Calculated properties

With PBE, we obtain for a rhombohedral TlAlSSe(112̄0) slab in R3m (film 5.5 angstroms in thickness) a conduction band minimum below the vacuum level of 3.3 eV.

With LDA, we obtain for a tetragonal Mg₂CdHg₂S₅(100) slab in I4̄m2 (film 4.1 angstroms in thickness) (remark: doubtful: the cells may differ in a second way, such as a distortion that only some of them made, so their differences needn't come from the stated change) a conduction band minimum below the vacuum level of 4.0 eV.

With r²SCAN0+D4, we obtain for the (010) surface of Cd3ZnO4 in C2/m (6.6 Å film) a conduction band minimum below the vacuum level of 4.0 eV.

Calculations on an orthorhombic TiSnS₄(110) slab in Imma (film 5.1 angstroms in thickness) with r2SCAN yield a conduction band minimum below the vacuum level of 5.2 eV.

Measurements on SrO (Fm-3m) find an electron affinity of 1 eV. Calculations on the (001) surface of rock-salt SrO in Fm-3m (7.7 Å film) with PBEsol yield a conduction band minimum below the vacuum level of 1.2 eV.

Calculations on a sheet of WMoSe4 in C2/m (1 layer) with PBE+D3(BJ) yield a conduction band minimum below the vacuum level of 3.7 eV.

With HSE06@PBE, we obtain for a two-dimensional (2D) nanosheet of Bi₆SeS₂Te₆ a conduction band minimum below the vacuum level of 4.3 eV.

Calculations on a two-dimensional (2D) nanosheet of monoclinic Ni₂Cl₃Br in C2/m (layer count 2) with rev-vdW-DF2 yield a conduction band minimum below the vacuum level of 5.7 eV.

Calculations on the (110) surface of chalcopyrite BeSiAs2 in I-42d (15.1 Å film) with r2SCAN yield a conduction band minimum below the vacuum level of 4.8 eV.

With PBEsol, we obtain for the (010) surface plane of monoclinic Y₂Hf₂O₇ (yttrium hafnate) in C2/m (film 14.1 angstroms in thickness) a conduction band minimum below the vacuum level of 2.1 eV.

Calculations on a two-dimensional (2D) nanosheet of tetragonal Bi₂OS₂ in P4/nmm (1 monolayer) with LDA yield a conduction band minimum below the vacuum level of 4.5 eV.

Calculations on the (111) surface plane of cubic diamond (carbon) (12.3 Å layer with hydrogen surface passivation) with HSE06 yield a conduction band minimum below the vacuum level of 0.8 eV.

Calculations on a tetragonal KLaTi₂O₆(100) slab in I4̄2m (film 11.1 angstroms in thickness) with PBE yield a conduction band minimum below the vacuum level of 3.6 eV.

Calculations on a (0001) film of CdSnO3 (about 15 Å thick (on the ordered crystal's own axes), with Sr for the outermost Cd) with PBE+D3 yield a conduction band minimum below the vacuum level of 1.3 eV.

Experiment gives the (110) surface of InSb (F-43m) an electron affinity of 4.59 eV (single crystal, (110) face, photoelectric threshold minus gap). Calculations on the (110) surface of zinc-blende InSb in F-43m (11.4 Å film) with PBE+D2 yield a conduction band minimum below the vacuum level of 3.9 eV.

When PbS (Fm-3m) is measured, the electron affinity is 4.6 eV (300 K). With LDA, we obtain for the (001) surface of galena (PbS) in Fm-3m (8.9 Å film) a conduction band minimum below the vacuum level of 3.8 eV.

With HSE06@PBE, we obtain for a (110)-cut slab of ZrSiO₄ (zirconium orthosilicate) (~9 Å thick, outermost O replaced by Se) a conduction band minimum below the vacuum level of 3.4 eV.

Calculations on a trigonal BeZnO₂(112̄0) slab in P3m1 (film 7.4 angstroms in thickness) with PBE yield a conduction band minimum below the vacuum level of 3.5 eV.

Calculations on a thortveitite-type cadmium pyroarsenate(110) slab in C2/m (film 16.7 angstroms in thickness) with PBE0@PBE yield a conduction band minimum below the vacuum level of 4.8 eV.

In the lab, AlN (P63mc) shows an electron affinity of 1.9 eV. Calculations on a cubic aluminum nitride(110) slab in F4̄3m (film 13.9 angstroms in thickness) with r2SCAN yield a conduction band minimum below the vacuum level of 2.6 eV.

With LDA, we obtain for a rhombohedral InAlP₂(112̄0) slab in R3m (film 9.9 angstroms in thickness) a conduction band minimum below the vacuum level of 4.7 eV.

With PW91, we obtain for a trigonal Li₂HfN₂(101̄1) slab in P3̄m1 (film 5.0 angstroms in thickness) a conduction band minimum below the vacuum level of 0.6 eV.

With PBE, we obtain for a two-dimensional (2D) nanosheet of monoclinic ZrSn₂Se₆ in C2/m (layer count 2) a conduction band minimum below the vacuum level of 5.5 eV.

Calculations on a sheet of ZrSSe in P-3m1 (2 layers) with rSCAN yield a conduction band minimum below the vacuum level of 5.3 eV.

With r²SCAN+rVV10, we obtain for a two-dimensional (2D) nanosheet of O1-nickel dioxide in P3̄m1 (layer count 2) a conduction band minimum below the vacuum level of 7.1 eV.

Calculations on a trigonal In₂AsSb(112̄0) slab in P3m1 (film 4.5 angstroms in thickness) with LDA yield a conduction band minimum below the vacuum level of 3.9 eV.

Calculations on a two-dimensional (2D) nanosheet of hexagonal BP (boron phosphide) in P6₃/mmc (layer count 3) with HSE06 yield a conduction band minimum below the vacuum level of 4.9 eV.

Calculations on a two-dimensional (2D) nanosheet of orthorhombic Sb₂S₃ (antimony(III) sulfide) in Pnma (1 monolayer) with PBE+D3 yield a conduction band minimum below the vacuum level of 4.5 eV.

Calculations on a two-dimensional (2D) nanosheet of rhombohedral MnBiSbTe₄ in R3m (layer count 2) with LDA (remark: doubtful) yield a conduction band minimum below the vacuum level of 4.2 eV.

In the lab, MgO (Fm-3m) shows an electron affinity of 1 eV. With HSE03, we obtain for a B1 magnesia(110) slab (film 16.5 angstroms in thickness) a conduction band minimum below the vacuum level of 2.4 eV.

Calculations on a 3C-silicon carbide(110) slab (13.9 Å layer with hydrogen surface passivation) with TPSS yield a conduction band minimum below the vacuum level of 3.5 eV.

Calculations on an antifluorite lithium telluride(111) slab (film 11.3 angstroms in thickness) with vdW-DF-cx yield a conduction band minimum below the vacuum level of 1.2 eV.